Calculations on SiH3SiH2 adsorbed on Si-terminated CoSi2(111) precovered with 5.4 Co per nm² (1.12 nm² cell) with RPBE//rev-vdW-DF2 (remark: the same calculation in rev-vdW-DF2 missed its lab check on clean surfaces) yield a formation energy (reference species: SiH4(g), H2(g)) of -2.06 eV.

Calculations on atomic H on CO-precovered Ru(10-15) (5.9 CO/nm²) (1.69 nm² cell) with r2SCAN+rVV10//rev-vdW-DF2 (remark: the same calculation in rev-vdW-DF2 missed its lab check on clean surfaces) yield an E_form (ref. H2(g)) of -0.73 eV.

Calculations on interstitial H near the interface of Al2O3 on cation-terminated In0.5Ga0.5As(001) (0.4 Å into the amorphous Al2O3 from interface 1, the upper cation-terminated (001) face of In0.5Ga0.5As against Al2O3, bonded to 1 O at charge +1, bonded to 1 In at charge -1, Fermi level at the VBM of In0.5Ga0.5As, against H2 molecules) with r2SCAN meta-GGA (remark: one site in one model; includes a wider rearrangement of the stack; not converged with the cell's size; not checked against measurements) yield an E_f (q = -1) of 1.24 eV.

Calculations on interstitial hydrogen near the interface between Al2O3 and Si(001) (0.0 Å into the amorphous Al2O3 from interface 2, the lower (001) face of Si against Al2O3, bonded to 1 Si at charge +1, bonded to 1 Si at charge -1, Fermi level at the VBM of Si, against H2 molecules) with r2SCAN meta-GGA (remark: one site in one model; not checked against measurements) yield an E_f (q = +1) of 0.50 eV and an E_f (q = -1) of 0.47 eV.